{"compound": "Ca3IrSi3", "space_group": "Imm2", "system": "(001) surface", "method": "DFT (r2SCAN)", "surface formation energy [J/m^2]": 0.55}
{"compound": "As1 In1 Se1", "space_group": "Pnma, orthorhombic", "method": "r2SCAN+rVV10", "K_0 [GPa]": 31}
{"compound": "Bi4 Sr1 Th3", "space_group": "Cmmm, orthorhombic", "method": "r2SCAN+rVV10", "formation energy from the elements [eV/atom]": -0.88}
{"compound": "Ga1 S3 Sc4", "space_group": "I4/mmm, tetragonal", "method": "DFT (r2SCAN)", "intermediate-to-maximum principal plasma frequency ratio": 1, "flat-surface absorptance averaged over the solar spectrum [%]": 52, "visible light transmittance of a film 200 nm thick [%]": 0.00, "plasmonic figure of merit −ε′/ε″ at 555 nm": 0.00, "R at 555 nm [%]": 43, "reflectance contrast between polarisations at 555 nm [points]": 6}
{"compound": "sodium zinc antimonide (NaZnSb)", "space_group": "P4/nmm, tetragonal", "method": "DFT (r2SCAN)", "ρ [g/cm3]": 4.81, "signed distance to the hull of all other phases (positive above) [meV/atom]": 8, "cohesive energy [eV/atom]": 2.10, "total density of states (TDOS) at E_F [per eV per atom]": 0.08}
{"compound": "Be1 Na1 Sb1", "space_group": "P6₃/mmc, hexagonal", "method": "hybrid DFT (HSE06)", "computed band-gap energy [eV]": 1.45}
{"compound": "Au4 Sn4 Sr3", "space_group": "Immm, orthorhombic", "method": "DFT (r2SCAN)", "K_0 [GPa]": 58}
{"compound": "beta-tungsten disilicide", "method": "hybrid DFT (HSE06)", "computed band-gap energy [eV]": 0.42, "measured": "WSi2 (hexagonal, P6222): band gap = 0.4 eV (film, thermal gap from intrinsic region above 800 K, metastable phase, sheet resistivity vs temperature)"}